Simulation summary

Crystal  Space group  System  Theory  Remark  Result
trigonal LN  -  platinum substituting for lithium  r2SCAN  the spin is unsure  unpaired-spin count for q = +5 2; unpaired-spin count for q = +4 1; unpaired-spin count for q = +3 0.0; unpaired-spin count for q = +1 0.0; unpaired-spin count for q = -1 0.0; unpaired-spin count for q = -2 1
InAl3As4  P-43m  Ir on In's site, an ordered alloy  r2SCAN  the spin is unsure  unpaired-spin count for q = +2 0.0; unpaired-spin count for q = +1 1; Ir local moment for q = +1 (PAW sphere) 0.41 μ_B
Si2CN4 (silicon carbodiimide nitride)  Aea2  palladium substituting for silicon  r2SCAN  the spin is unsure  unpaired-spin count for q = +1 1; unpaired-spin count for q = 0 0.0; unpaired-spin count for q = -1 1; unpaired-spin count for q = -2 2; unpaired-spin count for q = -3 1; unpaired-spin count for q = -4 0.0
cubic perovskite STO  -  iridium substituting for titanium  r2SCAN  the spin is unsure  unpaired-spin count for q = +3 2; unpaired-spin count for q = +2 3; unpaired-spin count for q = +1 2; unpaired-spin count for q = 0 1; unpaired-spin count for q = -1 0.0; Ir local moment for q = +3 (PAW sphere) 0.99 μ_B
ordered Sc0.125Al0.875N  Cm  platinum substituting for scandium, an ordered alloy  r2SCAN  the spin is unsure  unpaired-spin count for q = +3 0.0; unpaired-spin count for q = +2 1; unpaired-spin count for q = +1 2; unpaired-spin count for q = 0 3; unpaired-spin count for q = -1 2; unpaired-spin count for q = -2 1
zincblende zinc sulphide  F-43m  germanium substituting for zinc  r2SCAN  -  unpaired-spin count for q = +2 0.0; unpaired-spin count for q = +1 1; unpaired-spin count for q = 0 0.0; Ge local moment for q = +1 (PAW sphere) 0.19 μ_B
cubic cadmium telluride  -  antimony substituting for cadmium  r2SCAN+rVV10  -  unpaired-spin count for q = +2 1; unpaired-spin count for q = +1 0.0; unpaired-spin count for q = 0 1; Sb local moment for q = +2 (PAW sphere) 0.06 μ_B
alpha-quartz GeO2  P3121  Au on Ge's site  r2SCAN  the spin is unsure  unpaired-spin count for q = +4 3; unpaired-spin count for q = +3 2; unpaired-spin count for q = 0 1; unpaired-spin count for q = -1 0.0; unpaired-spin count for q = -3 0.0; Au local moment for q = +4 (PAW sphere) 0.21 μ_B
zinc-blende CdS  F-43m  interstitial Pd  r2SCAN  the spin is unsure; a lower state may be missing  unpaired-spin count for q = +2 2; unpaired-spin count for q = +1 1; unpaired-spin count for q = 0 0.0; Pd local moment for q = +2 (PAW sphere) 0.70 μ_B; Pd local moment for q = +1 (PAW sphere) 0.46 μ_B
ordered In0.25Al0.75P  P-43m  rhodium substituting for indium, an ordered alloy  r2SCAN  the spin is unsure  unpaired-spin count for q = +2 0.0; unpaired-spin count for q = +1 1; unpaired-spin count for q = -1 3; unpaired-spin count for q = -2 2; Rh local moment for q = +1 (PAW sphere) 0.39 μ_B; Rh local moment for q = -1 (PAW sphere) 1.37 μ_B
C-type lanthana  -  tungsten interstitial  r2SCAN  the spin is unsure; a lower state may be missing  unpaired-spin count for q = +6 0.0; unpaired-spin count for q = +5 1; unpaired-spin count for q = +4 2; unpaired-spin count for q = +3 3; unpaired-spin count for q = +2 2; unpaired-spin count for q = +1 1
ZrSiO4  I41/amd  Pb on Zr's site  r2SCAN  -  unpaired-spin count for q = 0 0.0; unpaired-spin count for q = -1 1; unpaired-spin count for q = -2 0.0; Pb local moment for q = -1 (PAW sphere) 0.38 μ_B
CaF2  Fm-3m  interstitial Cr  r2SCAN  a lower state may be missing  unpaired-spin count for q = -4 4; Cr local moment for q = +4 (PAW sphere) 1.92 μ_B; Cr local moment for q = +3 (PAW sphere) 2.65 μ_B; Cr local moment for q = +2 (PAW sphere) 3.40 μ_B; Cr local moment for q = +1 (PAW sphere) 4.03 μ_B; Cr local moment for q = -1 (PAW sphere) 3.84 μ_B
rhombohedral bismuth(III) telluride  -  titanium interstitial  r2SCAN+rVV10  the spin is unsure; a lower state may be missing  unpaired-spin count for q = +4 0.0; unpaired-spin count for q = +3 1; unpaired-spin count for q = +2 2; Ti local moment for q = +3 (PAW sphere) 0.89 μ_B; Ti local moment for q = +2 (PAW sphere) 1.42 μ_B
ordered Mg0.5Zn0.5O  Pmc2_1  platinum substituting for zinc, an ordered alloy  r2SCAN  the spin is unsure  unpaired-spin count for q = +2 2; unpaired-spin count for q = +1 1; unpaired-spin count for q = 0 2; unpaired-spin count for q = -1 1; unpaired-spin count for q = -2 0.0; Pt local moment for q = +2 (PAW sphere) 1.01 μ_B
C-type dysprosia  -  silver interstitial  r2SCAN  the spin is unsure; a lower state may be missing; the guest may have taken a host atom's site  unpaired-spin count for q = -1 0.0
Zn4SeS3  P-43m  Ag on Zn's site, an ordered alloy  r2SCAN  -  unpaired-spin count for q = 0 1; unpaired-spin count for q = -1 0.0
Ta3N5 (tantalum(V) nitride)  Cmcm  iron interstitial  r2SCAN  a lower state may be missing  unpaired-spin count for q = +4 4; unpaired-spin count for q = +3 5; unpaired-spin count for q = +2 4; unpaired-spin count for q = +1 3; unpaired-spin count for q = 0 2; Fe local moment for q = +4 (PAW sphere) 3.05 μ_B
HfSiO4  I41/amd  interstitial Ta  r2SCAN  the spin is unsure; a lower state may be missing  unpaired-spin count for q = -3 0.0; unpaired-spin count for q = -4 1; unpaired-spin count for q = -5 0.0
rhombohedral BTO  R3m  zinc interstitial  r2SCAN  a lower state may be missing  unpaired-spin count for q = +2 0.0; unpaired-spin count for q = +1 1
ordered Mg0.75Cd0.25Te  P-43m  lead substituting for magnesium, an ordered alloy  r2SCAN+rVV10  -  unpaired-spin count for q = +2 0.0; unpaired-spin count for q = +1 1; unpaired-spin count for q = 0 0.0; Pb local moment for q = +1 (PAW sphere) 0.08 μ_B
ordered Mg0.125Zn0.875Se  F-43m  arsenic interstitial, an ordered alloy  r2SCAN  the spin is unsure; a lower state may be missing  unpaired-spin count for q = +1 0.0; unpaired-spin count for q = 0 1; unpaired-spin count for q = -1 0.0; As local moment for q = 0 (PAW sphere) 0.24 μ_B
GeAsSe  Pnna  bismuth substituting for selenium  r2SCAN+rVV10  -  unpaired-spin count for q = +1 0.0; unpaired-spin count for q = 0 1; unpaired-spin count for q = -1 0.0; Bi local moment for q = 0 (PAW sphere) 0.42 μ_B
FeSi-type ruthenium monosilicide  -  palladium interstitial  r2SCAN  the spin is unsure; a lower state may be missing  unpaired-spin count for q = 0 0.0; unpaired-spin count for q = -1 1; Pd local moment for q = -1 (PAW sphere) -0.01 μ_B